First-principles data

Calculations on O5Ta2 [Pmmn, No. 59] (temperature: 300, grain: 20) with DFT-PBEsol yield a lattice thermal conductivity κ_l parallel to c at T = 300 K from Boltzmann transport calculations with the PBEsol functional of 16.29 W/(m·K). When O5Ta2 (phase not stated) is measured, the thermal conductivity is 0.2 W/(m K) (thin film coating, photothermal displacement). With DFT-PBEsol, we obtain for Ca6O8Ti [Fm-3m, No. 225] (temperature: 300) a lattice thermal conductivity κ_l parallel to c at T = 300 K from Boltzmann transport calculations with the PBEsol functional of 7.13 W/(m·K). Calculations on alpha-BiO4Ta (temperature: 300) with DFT-PBEsol yield a lattice thermal conductivity κ_l parallel to c at T = 300 K from Boltzmann transport calculations with the PBEsol functional of 2.65 W/(m·K). Calculations on AlAsCdSe [R3m, No. 160] (temperature: 300) with DFT-PBEsol yield a lattice thermal conductivity κ_l parallel to c at T = 300 K from Boltzmann transport calculations with the PBEsol functional of 8.07 W/(m·K). With DFT-PBEsol, we obtain for AlKSb4 [Pnma, No. 62] (temperature: 300) a lattice thermal conductivity κ_l parallel to c at T = 300 K from Boltzmann transport calculations with the PBEsol functional of 0.44 W/(m·K). With DFT-PBEsol, we obtain for BiLa3O6 [R-3, No. 148] (temperature: 300) a lattice thermal conductivity κ_l parallel to c at T = 300 K from Boltzmann transport calculations with the PBEsol functional of 2.38 W/(m·K). With DFT-PBEsol, we obtain for GeHf3O8 [I-42m, No. 121] (temperature: 300) a lattice thermal conductivity κ_l parallel to c at T = 300 K from Boltzmann transport calculations with the PBEsol functional of 2.69 W/(m·K).